1. SiF2I2* on Si-terminated TiSi2(021) (C49 phase, cell with a < c < b): RPBE//rev-vdW-DF2 (remark: the same calculation in rev-vdW-DF2 missed its lab check) adsorption energy, with more negative values meaning stronger binding 0.22 eV, formation energy referenced to gas-phase HF, SiH4, HI and H2 -3.14 eV
2. gaseous AsMe2, name: dimethylarsenic: binary-encounter-Bethe (BEB) theory on Hartree-Fock orbitals with an ωB97M-V threshold (remark: not checked against measurements) electron-impact ionisation rate coefficient for Maxwellian electrons at kT = 2 eV 5.7e-16 m³/s, electron-impact ionisation rate coefficient for Maxwellian electrons at kT = 3 eV 3.5e-15 m³/s, electron-impact ionisation rate coefficient for Maxwellian electrons at kT = 5 eV 1.8e-14 m³/s, electron-impact ionisation rate coefficient for Maxwellian electrons at kT = 10 eV 8.1e-14 m³/s
3. the reaction cyclo[CH(SiCl2)CHCHCHCH]* → (Cp)* + SiCl2* on Si-terminated ZrSi2(021) (axes c < a < b): harmonic transition-state theory on rev-vdW-DF2 (remark: this method missed its lab check on barriers) log10 of the rate constant of the forward reaction in s⁻¹ at 200 °C 7.7, log10 of the rate constant of the forward reaction in s⁻¹ at 300 °C 8.7, log10 of the rate constant of the forward reaction in s⁻¹ at 400 °C 9.4, log10 of the reverse rate constant in s⁻¹ at 300 °C, per site at unit coverages 4.9
4. a-InGaZnO4 at a low density of 5.24 g/cm³, O atom (bonded to 2 In, 1 Ga and 1 Zn; 3.58 Å from the defect) at an O vacancy holding two H (charge 0; as two H on metals; the missing O was bonded to 2 Ga and 2 Zn; nearest metals Ga at 1.8 Å, Zn at 2.1 Å, Ga at 2.7 Å, Zn at 2.7 Å and Zn at 3.6 Å): LAK on r2SCAN geometries (remark: such values missed their lab check; a learned potential made the glass; includes a lasting rearrangement of the glass) oxygen-17 quadrupolar coupling C_Q 2.56 MHz
5. α-cristobalite SiO2(101) surface with 4.9 single silanol groups/nm², reaction O-H* + SiH3(NSi2H6) → O-SiH2(NSi2H6)* + H2 (first ligand exchange), slab area 1.63 nm² per cell: r2SCAN+rVV10 highest occupied level of the slab relative to the vacuum level before the reaction -8.31 eV, vacuum-referenced LUMO level of the slab prior to the reaction -1.59 eV, change in the slab's outward dipole per supercell on going from the initial surface to the saddle point -0.10 e Å
6. monoclinic HfO2 [P2_1/c], Ta-for-Hf substitution, net charge +1 per defect, number density 1 x 10^20/cm^3, scattering by free charge carriers excluded: r2SCAN + T-matrix and Boltzmann transport (remark: this method missed its lab check on dopants that give free carriers; the change in the bonds probably reaches beyond the atoms calculated; the host's anharmonic force constants fit less well than usual) average phonon-defect scattering rate at 1.5 THz due to the mass difference only 0.00026 ns⁻¹, average phonon-defect scattering rate at 2 THz due to the mass difference only 0.0010 ns⁻¹, average phonon-defect scattering rate at 3 THz due to the mass difference only 0.0092 ns⁻¹, average phonon-defect scattering rate at 4 THz due to the mass difference only 0.028 ns⁻¹, average phonon-defect scattering rate at 6 THz due to the mass difference only 0.034 ns⁻¹, average phonon-defect scattering rate at 8 THz due to the mass difference only 0.011 ns⁻¹
7. cubic Laves phase Al2La [Fd-3m], r2SCAN structure: r2SCAN + SOC ρ₀ × λ, isotropic constant electron mean free path 16.6 ×10⁻¹⁶ Ω m²
8. amorphous In-Ga oxide (In:Ga = 3:1), In atom (bonded to 5 O; to 6 O without the defect; 3.42 Å from the defect) at an O vacancy (charge +2; the missing O was bonded to 4 In; nearest metals In at 2.0 Å, In at 2.2 Å, In at 2.3 Å, In at 3.0 Å and Ga at 3.2 Å): LAK on r2SCAN geometries (remark: such values missed their lab check, which had only other elements; a learned potential made the glass) QCC C_Q for In-115 161 MHz
9. tetragonal GeO2, complex formed by a N-for-O substitution and a N-for-O substitution, charge +2, atom: N with 1 N at 1.24 Å and 2 Ge at 1.87 to 2.12 Å, part of the defect: PBEsol ΔSCF on r2SCAN geometries (remark: such values missed their lab check; less sure, as charge may have moved towards the hole) ΔEB(N 1s) relative to N_O (q = -1) 4.24 eV
10. surface reaction Rh(PF3)2(a) → Rh(PF3)(a) + PF3(a) on Si-terminated MnP-structured RhSi(011) (axes b < a < c): RPBE//rev-vdW-DF2 (remark: this method puts whole depositions too far uphill) reaction energy E_rxn, non-interacting separate adsorbates 0.50 eV
11. c-Si, interstitial Hf atom, charge +2, spin 1, about C3v symmetry, nucleus: Si with 4 Si at 2.33 to 2.44 Å and 1 Hf at 2.56 Å, 2.56 Å from the atom with the most spin: r2SCAN on HSE06 geometries (remark: the ground state is unsure) spin density integrated over the atom's Voronoi cell 0.076 electrons
12. the gas-phase reaction Ti(iPr)(NMe2)3 → TiH(NMe2)3 + propene: CCSD(T)//PBE0-D3(BJ) (remark: not checked against measurements) enthalpy of activation, ΔH‡, at T = 298 K for one step 144.9 kJ mol⁻¹
13. gas-phase reaction SiMe3(Me-amd) → SiMe2(Me-amd) + Me, Me-amd: N,N'-dimethylacetamidinato: PBE0-D3(BJ) bond dissociation enthalpy (BDE) at 298 K 335.8 kJ mol⁻¹, ΔS(298 K, 1 bar) for the reaction 159 J/(mol K)
14. Te-substitutional N in freestanding ML GaTe: rev-vdW-DF2 (remark: not checked against measurements) zero-charge defect formation energy, reservoirs N2 gas and elemental solid Te 1.77 eV
15. gas-phase ion-pair process e⁻ + AlCl2(OH) → AlCl2⁺ + OH⁻ + e⁻: B2GP-PLYP-D3(BJ)//ωB97X-D3(BJ) (remark: not checked against measurements) thermochemical threshold Eth(0 K) 11.47 eV
16. OH adsorbed on bare anatase TiO2(101), coverage 0.86 per nm², intact: ωB97M-V//r2SCAN+rVV10 (remark: not checked against measurements) Ead (negative values indicate attraction to the surface) -0.65 eV
17. Pca21 Hf0.5Zr0.5O2(001) capacitor with LaO-terminated LaNiO3(001) electrodes under short-circuit boundary conditions, 8 cation planes thick, ordered alloy, cubic perovskite LaNiO3 strained to fit the film, abrupt single-domain model, polarization counted from cubic fluorite, at the interface that the polarization points toward: r2SCAN+rVV10 (remark: not checked against measurements; the electrode is strained by up to 6.2%; an electrode reconstructed) interfacial Hf–La contact density (Hf in the film, La in the electrode) 15.1 per nm², d_min(Hf_film–La_electrode) 3.61 Å, mean contact distance between the film's hafnium and the electrode's lanthanum atoms 3.67 Å
18. gas-phase reaction Al(NMe2)2(OiPr) → Al(NMe2)(OiPr) + NMe2: a collision-limit estimate on PBE0-D3(BJ) (remark: not checked against measurements) upper limit of log10 k∞ (k∞ in s⁻¹) at 200 °C -19.5, upper limit of log10 k∞ (k∞ in s⁻¹) at 300 °C -12.6, upper limit of log10 k∞ (k∞ in s⁻¹) at 400 °C -7.8
19. Cu [Fm-3m], solute element Mo at the (111)-oriented free surface, unreconstructed stepped (332) surface, 11.7 Å wide terraces, close-packed B steps with triangular microfacets, one first-layer Cu at the terrace center replaced by Mo every 7.6 Å parallel to the step: DFT (PBEsol) (remark: converged only to about 0.04 eV) work function change relative to the clean surface 0.09 eV
20. wurtzite BeO: DFT (PBEsol) shortest O–Be distance around O (×3) 1.65 Å, O–Be stretching force constant for the 3 nearest Be neighbors 5.6 eV/Å², 4th shortest O–Be interatomic distance 1.65 Å, O–Be stretching force constant for the 4th nearest Be atom 5.1 eV/Å²
21. wurtzite GaN [P63mc], Sn on Ga's site, in its lowest form at each charge: DFT (r2SCAN) (remark: not checked against measurements) relaxation volume for q = +1, EF at the VBM 7.2 Å^3, relaxation volume (charge state +1, electron reservoir at the CBM) 12.9 Å^3, gradient of formation energy against tensile biaxial strain, (001) plane, charge +1, p-type limit (EF at VBM) -169 meV/%, dE_f/dε (uniaxial stress ∥ [100], tensile ε > 0, q = +1, EF = E_VBM) -57 meV/%
22. cyclo[CCHCH(O)CHCH](ads) on Ru(10-11): rev-vdW-DF2 shortest adsorbate-to-substrate O–Ru bond distance 1.94 Å, shortest adsorbate-to-substrate C–Ru bond distance 2.03 Å, d(O–C) in the adsorbate 1.41 Å, length of the longest C-C bond within the adsorbed species 1.54 Å
23. reaction of adsorbed N(CH3)2 with adsorbed NH3 to form adsorbed HN(CH3)2 and NH2 on W(110): rev-vdW-DF2 TS N···H distance (bond cleavage) 1.29 Å, forming N-H bond distance at the TS 1.31 Å, rigid-slab imaginary frequency at the first-order saddle point, given as a positive number 1190 1/cm, net QTAIM charge on the adsorbate in the transition state -0.49 e, ΔZPE‡ (forward) -0.10 eV
24. gas-phase DEA pathway of Fe(CO)5 with Fe(CO)4⁻ as the ionic fragment and CO as the neutral fragment: B2GP-PLYP-D3(BJ)//ωB97X-D3(BJ) (remark: not checked against measurements; the double hybrid and the other functionals disagree; spin-contaminated) thermochemical threshold Eth(0 K) 1.29 eV